First-principles data

crystal & symmetry & method & remark & result \\
\hline
HIO$_{3}$ & P2$_{1}$2$_{1}$2$_{1}$ & r2SCAN+rVV10 and r2SCAN & signs depend on the cell's orientation & e14 coefficient -0.56 C/m²; e25 coefficient -0.52 C/m²; e36 coefficient -0.65 C/m² \\
HfMnS$_{5}$Sr$_{2}$ & Cmc2$_{1}$ & r2SCAN and PBEsol+U & signs depend on the cell's orientation & e15 coefficient 0.28 C/m²; e24 coefficient 0.11 C/m²; e31 coefficient 0.26 C/m²; e32 coefficient 0.45 C/m²; e33 coefficient 0.98 C/m² \\
CaY2MoO6 & P1 & r2SCAN+U and HSE06 & signs depend on the cell's orientation & e21 coefficient 0.12 C/m²; e22 coefficient 0.16 C/m²; e23 coefficient 0.13 C/m²; e24 coefficient -0.06 C/m²; e25 coefficient 0.05 C/m²; e26 coefficient 0.20 C/m² \\
Ag$_{4}$CdS$_{7}$Si$_{2}$ & Cc & DFT (r2SCAN) & signs depend on the cell's orientation & e11 coefficient -0.02 C/m²; e12 coefficient -0.19 C/m²; e13 coefficient 0.24 C/m²; e15 coefficient 0.16 C/m²; e24 coefficient -0.16 C/m²; e26 coefficient -0.16 C/m² \\
helvine (Be$_{3}$Mn$_{4}$O$_{12}$SSi$_{3}$) & - & r2SCAN+U and HSE06 & signs depend on the cell's orientation & e14 coefficient 0.17 C/m² \\
Ga$_{2}$SeTe$_{2}$ & Cc & r2SCAN+rVV10 and r2SCAN & signs depend on the cell's orientation & e11 coefficient 0.11 C/m²; e12 coefficient 0.09 C/m²; e13 coefficient 0.01 C/m²; e15 coefficient 0.05 C/m²; e24 coefficient 0.09 C/m²; e26 coefficient 0.00 C/m² \\
AsMgPSn & Cc & r2SCAN+rVV10 and r2SCAN & signs depend on the cell's orientation & e31 coefficient -0.10 C/m²; e32 coefficient 0.10 C/m²; e33 coefficient 0.00 C/m²; e35 coefficient 0.02 C/m² \\
AlGaSe$_{3}$TeZn & P1 & r2SCAN+rVV10 and r2SCAN & signs depend on the cell's orientation & e31 coefficient 0.01 C/m²; e32 coefficient 0.00 C/m²; e33 coefficient 0.00 C/m²; e34 coefficient -0.01 C/m²; e35 coefficient -0.02 C/m²; e36 coefficient 0.09 C/m² \\
AsCa$_{2}$MgP & Cmc2$_{1}$ & DFT (r2SCAN) & signs depend on the cell's orientation & e15 coefficient 0.07 C/m²; e24 coefficient -0.23 C/m²; e31 coefficient 0.21 C/m²; e32 coefficient -0.32 C/m²; e33 coefficient 0.25 C/m² \\
BiInSe3 & R3m & r2SCAN+rVV10 and r2SCAN & signs depend on the cell's orientation & e15 coefficient -0.95 C/m²; e22 coefficient -1.91 C/m²; e31 coefficient -0.35 C/m²; e33 coefficient -0.31 C/m² \\
C4H2N5O6Rb & Pc & r2SCAN+rVV10 and r2SCAN & signs depend on the cell's orientation & e31 coefficient 0.03 C/m²; e32 coefficient 0.12 C/m²; e33 coefficient 0.05 C/m²; e35 coefficient -0.03 C/m² \\
CuGeLa$_{3}$S$_{7}$ & P6$_{3}$ & DFT (r2SCAN) & signs depend on the cell's orientation & e14 coefficient -0.04 C/m²; e15 coefficient -0.19 C/m²; e31 coefficient -0.42 C/m²; e33 coefficient 0.67 C/m² \\
AgGaS$_{3}$Zn & Cm & DFT (r2SCAN) & signs depend on the cell's orientation & e31 coefficient 0.07 C/m²; e32 coefficient -0.08 C/m²; e33 coefficient 0.10 C/m²; e35 coefficient 0.14 C/m² \\
KO$_{6}$SV & P2$_{1}$2$_{1}$2$_{1}$ & DFT (r2SCAN) & signs depend on the cell's orientation & e14 coefficient -0.07 C/m²; e25 coefficient -0.09 C/m²; e36 coefficient -0.07 C/m² \\
C$_{6}$H$_{15}$NO$_{8}$ & P2$_{1}$ & r2SCAN+rVV10 and r2SCAN & signs depend on the cell's orientation & e34 coefficient 0.09 C/m²; e36 coefficient 0.01 C/m² \\
Cr$_{2}$NiO$_{6}$Ti & R3 & r2SCAN+U and HSE06 & signs depend on the cell's orientation & e11 coefficient 0.09 C/m²; e14 coefficient 0.24 C/m²; e15 coefficient -0.66 C/m²; e22 coefficient -0.28 C/m²; e31 coefficient -0.30 C/m²; e33 coefficient -0.19 C/m² \\
Ag$_{3}$S$_{2}$Se$_{2}$V & Cmm2 & r2SCAN+rVV10 and r2SCAN & signs depend on the cell's orientation & e15 coefficient 0.08 C/m²; e24 coefficient -0.09 C/m²; e31 coefficient 0.08 C/m²; e32 coefficient -0.06 C/m²; e33 coefficient 0.00 C/m² \\
Ba$_{2}$MgO$_{7}$Si$_{2}$ & P$\bar{4}$2$_{1}$m & DFT (r2SCAN) & signs depend on the cell's orientation & e14 coefficient 0.07 C/m²; e36 coefficient -0.14 C/m² \\
AlO$_{4}$P & C2 & DFT (r2SCAN) & signs depend on the cell's orientation & e34 coefficient 0.00 C/m²; e36 coefficient 0.01 C/m² \\
AsCaLaSe & R3m & r2SCAN+rVV10 and r2SCAN & signs depend on the cell's orientation & e15 coefficient -0.10 C/m²; e22 coefficient 0.08 C/m²; e31 coefficient 0.04 C/m²; e33 coefficient 0.01 C/m² \\
CrFeO$_{6}$Te & P4$_{2}$nm & r2SCAN+U and HSE06 & signs depend on the cell's orientation & e15 coefficient 0.23 C/m²; e31 coefficient 0.25 C/m²; e33 coefficient -0.27 C/m² \\
BaIn(BF4)F2 & P1 & DFT (r2SCAN) & signs depend on the cell's orientation & e21 coefficient 0.14 C/m²; e22 coefficient 0.49 C/m²; e23 coefficient 0.01 C/m²; e24 coefficient 0.05 C/m²; e25 coefficient -0.04 C/m²; e26 coefficient 0.03 C/m² \\
AlGaS$_{3}$ & Cmc2$_{1}$ & r2SCAN+rVV10 and r2SCAN & signs depend on the cell's orientation & e15 coefficient -0.28 C/m²; e24 coefficient -0.08 C/m²; e31 coefficient -0.19 C/m²; e32 coefficient -0.05 C/m²; e33 coefficient 0.07 C/m² \\
In$_{2}$Te$_{3}$ & I4$_{1}$md & r2SCAN+rVV10 and r2SCAN & signs depend on the cell's orientation & e15 coefficient -0.10 C/m²; e31 coefficient -0.11 C/m²; e33 coefficient 0.07 C/m² \\